DFT results

| Formula | Symmetry | System | Method | Remark | Result |
|---|---|---|---|---|---|
| one excess Cu atom in amorphous Si-rich silicon nitride (SiN) hydrogenated to 13 at.% H | - | charge +1, mean over cells' lowest sites | r2SCAN | this method missed its lab check; the glass is a bond-switching model | nearest-neighbour distance from Cu 1.96 Å |
| an extra Cu atom in amorphous Hf2Si2O5N2 | - | charge +2, mean over cells' lowest sites | r2SCAN | this method missed its lab check; a learned potential made the glass | nearest-neighbour distance from Cu 1.92 Å |
| interstitial Cu in amorphous Si3N4 | - | charge -1, mean over cells' lowest sites | r2SCAN | this method missed its lab check; a learned potential made the glass; the guest binds to a flaw of the glass in some cells | nearest-neighbour distance from Cu 2.02 Å |
| rhodium | Fm-3m | copper replacing rhodium at the pure edge (1/2)⟨110⟩ dislocation, Burgers vector 1/2⟨110⟩, line along ⟨112⟩, glide plane (111), one defect per 9.3 Å of line | PBEsol | - | shortest bond length of Cu at the dislocation core 2.5 Å; Loewdin partial charge of the copper atom at the dislocation core 0.55 e; core-centre distance of the minimum-energy site 3.8 Å; Voronoi excess volume of its most favourable core site before segregation -2.2 % |